Within r2SCAN meta-GGA, C-site B (B_C) in hexagonal GaMnMoC (space group #186) (sublattice concentration 1/8) is found to have a lattice constant a of 3.002 Å, a lattice constant c of 12.69 Å, a mean distance from the doped site to its 6 nearest neighbours of 2.095 Å and a change in volume per atom of 0.776 %.

Within HSE06 hybrid DFT, Cd-site In (In_Cd) (site 1 of 3) in monoclinic Hg5Cd3Se8 (space group #6) (sublattice concentration 1/6) is found to have a substitution energy of 0.5 eV.

Within HSE06 hybrid DFT, tetragonal Ti2CaSrO6 (space group #121) (remark: doubtful) is found to have a hole mass (harmonic mean over directions) of 1.614 m_e.

A neutral Rh-on-Ti antisite defect (Rh_Ti) in trigonal RhTiP (space group #157) (27-atom supercell, elemental reference states) was studied in r2SCAN meta-GGA, where its defect formation energy equals 1.9 eV.

Within DFT (PBEsol), tetragonal Co4LaCaAs4 (space group #123) is found to have a lowest optical phonon at the zone centre (negative if imaginary) of 72.27 cm⁻¹.

rhombohedral NiCo2FeSe6 (space group #146) was studied in r2SCAN-L, where its density of states within about 0.4 eV of the Fermi level equals 0.631 states/eV per atom.

Within vdW-DF-cx, Ta-site W (W_Ta) in monoclinic PdTa2S6 (space group #12) (sublattice concentration 1/6) (remark: doubtful: it includes the strain energy of another functional's geometry) is found to have a substitution energy of 1.7 eV.

orthorhombic Ni4Pt3Fe (space group #71) was studied in PBEsol+SOC, where its net moment equals 0.9 μB/atom.

triclinic Al3AgCu3 (space group #1) was studied in DFT (PBEsol), where its density of states within about 0.4 eV of the Fermi level equals 0.288 states/eV per atom, its shear modulus (Hill average) equals 42.20 GPa, its Young's modulus (Hill average) equals 113.6 GPa, its highest zone-centre vibration of the computed cell equals 344.9 cm⁻¹, its energy of mixing from Ag4Al3 and Cu4Al3 in the R3 structure equals 22.50 meV/atom and its Poisson's ratio (Hill average) equals 0.346.

A neutral Re vacancy (V_Re) in double perovskite ReLa2LiO6 (cell size N_atoms = 40) was studied in HSEsol, where its calculated widest gap near the Fermi level equals 2.067 eV, its calculated gap between filled and empty levels equals 0.223 eV, its net spin moment of the cell equals 1 μB and its largest spin moment on one atom equals 0.448 μB.

Within DFT (PBEsol), cubic Sc3MgO (space group #221) is found to have a density of states within about 0.4 eV of the Fermi level of 0.734 states/eV per atom.

A (0001) slab of hexagonal Sn3Cu2 (space group #194) (film thickness 12.6 Å) was studied in DFT (PBEsol), where its surface energy equals 0.7 J/m2.

The (010) surface of Mg2YAu (space group Cmcm) (15.2 Å film) was studied in HSE06 hybrid DFT, where its density of states within about 0.2 eV of the Fermi level equals 0.470 states/eV per atom.

N substituting for O (site 1 of 4) in MgW2O6 (space group Pmn21) (1 in 24) was studied in r2SCAN meta-GGA, where its lattice constant a equals 7.471 Å, its lattice constant b equals 5.366 Å, its lattice constant c equals 5.144 Å, its mean distance from the doped site to its 3 nearest neighbours equals 1.979 Å and its change in volume per atom equals -0.151 %.

A (010) slab of orthorhombic Al3Fe3Mn2 (space group #71) (film thickness 7.9 Å) was studied in r2SCAN meta-GGA, where its density of states within about 0.2 eV of the Fermi level equals 0.960 states/eV per atom, its spin polarisation near the Fermi level equals -10.45 % and its largest spin moment on one atom equals 2.477 μB.

A neutral C vacancy (site 1 of 4) in SnSi5C6 (space group Pmm2) (72-atom cell) was studied in DD-PBE0 (remark: doubtful), where its net spin moment of the cell equals 0.000 μB.

A neutral Zn-on-Y antisite defect (Zn_Y) in trigonal ZnRhY (space group #157) (27-atom supercell, elemental reference states) was studied in r2SCAN meta-GGA, where its defect formation energy equals 1.9 eV.

The (101) surface of rutile MgF2 (space group P42/mnm) (12.8 Å film) was studied in HSE06 hybrid DFT, where its ionization energy equals 9.9 eV.

Within HSE06 hybrid DFT, a (100) slab of tetragonal NiPdLaSb2 (space group #129) (film thickness 4.6 Å) is found to have a density of states within about 0.2 eV of the Fermi level of 0.385 states/eV per atom.

The (110) surface of CrMn2Co (space group P4/mmm) (4.0 Å film) was studied in PBEsol+SOC (remark: doubtful), where its density of states within about 0.2 eV of the Fermi level equals 1.018 states/eV per atom, its largest spin moment on one atom equals 2.747 μB and its largest orbital moment on one atom, in size equals 0.056 μB.

Rh-site Ag (Ag_Rh) (site 2 of 3) in tetragonal Pt4Rh5Ir (space group #123) (with 10% silver) was studied in r2SCAN meta-GGA, where its lattice constant a equals 2.736 Å, its lattice constant c equals 19.48 Å, its mean distance from the doped site to its 12 nearest neighbours equals 2.780 Å and its change in volume per atom equals 1.054 %.

A (010) slab of monoclinic ScY2LaO6 (space group #8) (film thickness 7.4 Å) was studied in r2SCAN meta-GGA, where its calculated smallest direct gap equals 3.502 eV.

Within SevenNet-l3i5 (machine-learned potential), Si-site Pb (Pb_Si) in hexagonal Al2CaSi2 (space group #194) (sublattice concentration 1/12) is found to have a substitution energy of 0.9 eV.

Within r2SCAN meta-GGA, Co-site Au (Au_Co) in rhombohedral CoFe3Nb2 (space group #166) (sublattice concentration 1/4) is found to have a lattice constant a of 4.899 Å, a lattice constant c of 12.06 Å, a mean distance from the doped site to its 6 nearest neighbours of 2.554 Å and a change in volume per atom of 2.169 %.

Within HSE06 hybrid DFT, tetragonal Fe2Nd2O3Se2 (space group #139) is found to have a net moment of 1.6 μB/atom.

Within r2SCAN+SOC, a (11-20) slab of trigonal BiLa3S2 (space group #164) (film thickness 6.4 Å) (remark: doubtful: it includes the strain energy of another functional's geometry) is found to have a surface energy of 0.9 J/m2.

monoclinic Cu2Ag5 (space group #12) was studied in EAM (force field), where its bulk modulus equals 116 GPa.

Within DFT-LDA, a (010) slab of monoclinic B4NP2As (space group #8) (film thickness 7.6 Å) is found to have a calculated smallest direct gap of 1.034 eV.

tetragonal Ga2IrV4Zr (space group #139) was studied in r2SCAN+rVV10, where its density of states within about 0.4 eV of the Fermi level equals 0.993 states/eV per atom.

Na substituting for Zr in HfZrAsP (space group P63mc) (1 in 8) was studied in r2SCAN meta-GGA, where its lattice constant a equals 3.746 Å, its lattice constant c equals 12.69 Å, its mean distance from the doped site to its 6 nearest neighbours equals 2.737 Å and its change in volume per atom equals 0.987 %.

Within DFT (PBEsol), Zr-site Hf (Hf_Zr) in trigonal TaZr2Ba3O9 (space group #164) (sublattice concentration 1/4) is found to have a substitution energy of -0.1 eV.

A (001) thin film of VTi2HfO8 (thickness: approx. 10 Å, indexing: ordered cell, substitution: S for outermost O) was studied in HSE06 hybrid DFT, where its density of states within about 0.2 eV of the Fermi level equals 0.069 states/eV per atom, its spin polarisation near the Fermi level equals 18.99 % and its largest spin moment on one atom equals 1.535 μB.